First-principles data

Calculations on a substitutional Ge dopant (Ge_Al) in hexagonal close-packed Al (1.39% Ge substitution) with r2SCAN+D3(BJ)-ATM (remark: doubtful) yield a N(E) within ~0.4 eV of EF of 0.456 states/eV per atom. Calculations on an Ag-for-Bi substitution (Ag_Bi) (next to 6 Cu) in Bi2Sn4Cu5Au (P3m1) (substituted fraction x = 1/6) with PBEsol yield a N(E) within ~0.4 eV of EF of 0.353 states/eV per atom. Calculations on AlHfC2 (P4/mmm) with SCAN+rVV10 yield a N(E) within ~0.4 eV of EF of 0.514 states/eV per atom. With r2SCAN, we obtain for AgCo3 (P-6m2) a N(E) within ~0.4 eV of EF of 0.787 states/eV per atom, a spin polarisation in the vicinity of the Fermi level of -68.65 % and a highest spin magnetic moment among all atomic sites of 1.973 μB. Calculations on HfCoGe2 (P4/nmm) with BLYP yield a N(E) within ~0.4 eV of EF of 0.614 states/eV per atom. Calculations on a neutral Mn-on-Ga antisite (Mn_Ga) in GaZnMn4C2 (P-6m2) (supercell size: 32 atoms) with r2SCAN yield a N(E) within ~0.4 eV of EF of 0.402 states/eV per atom, a spin polarisation in the vicinity of the Fermi level of -28.83 % and a total spin moment per cell of 43.55 μB. With r2SCAN, we obtain for ZnGeAs2 (Ama2) a N(E) within ~0.4 eV of EF of 0.086 states/eV per atom. With HSE06, we obtain for In5PdZr (P4/mmm) a N(E) within ~0.4 eV of EF of 0.389 states/eV per atom. Calculations on a Si-for-Al substitution (Si_Al) (site 2 of 3) in Al4Cu3PtLa2 (P-4m2) (substituted fraction x = 1/16) with r2SCAN+SOC yield a N(E) within ~0.4 eV of EF of 0.571 states/eV per atom. With rMS-RPBEl, we obtain for a Ru-for-Fe substitution (Ru_Fe) in FeNbSe2 (P21/c) (substituted fraction x = 1/8) a N(E) within ~0.4 eV of EF of 0.446 states/eV per atom, a spin polarisation in the vicinity of the Fermi level of -12.24 %, a total spin moment per cell of 14.26 μB and a highest spin magnetic moment among all atomic sites of 2.620 μB. With optB88-vdW, we obtain for a Sc-for-Ca substitution (Sc_Ca) (next to 4 Ca and 12 Pt) in InPt8Ca3 (Cm) (substituted fraction x = 1/9) a N(E) within ~0.4 eV of EF of 0.501 states/eV per atom. Calculations on a Ga-for-S substitution (Ga_S) (site 2 of 3) in V5S8 (C2/m) (3.12% Ga substitution) with r2SCAN (remark: doubtful) yield a N(E) within ~0.4 eV of EF of 0.509 states/eV per atom, a spin polarisation in the vicinity of the Fermi level of 23.39 %, a total spin moment per cell of 13.24 μB and a highest spin magnetic moment among all atomic sites of 1.798 μB. With optB88-vdW, we obtain for a Sb-for-Ta substitution (Sb_Ta) in WTaS3Se (Cm) (16.7% Sb substitution) a N(E) within ~0.4 eV of EF of 0.334 states/eV per atom. Calculations on a neutral vacancy on the Ni sublattice (V_Ni) (next to 3 Ag and 8 In) in In9Ag3Ni2Pd (P3m1) (supercell size: 45 atoms) with PBEsol yield a N(E) within ~0.4 eV of EF of 0.320 states/eV per atom. Calculations on a Co-for-Fe substitution (Co_Fe) in GaFe4Sc (F-43m) (substituted fraction x = 1/16) with r2SCAN yield a N(E) within ~0.4 eV of EF of 0.769 states/eV per atom, a spin polarisation in the vicinity of the Fermi level of -35.48 %, a total spin moment per cell of 34.55 μB and a highest spin magnetic moment among all atomic sites of 2.575 μB. With r2SCAN+D3(BJ)-ATM, we obtain for a S-for-Se substitution (S_Se) (next to 1 Ir and 2 Sn) in SnIrSe4 (C2/m) (substituted fraction x = 1/24) a N(E) within ~0.4 eV of EF of 0.583 states/eV per atom.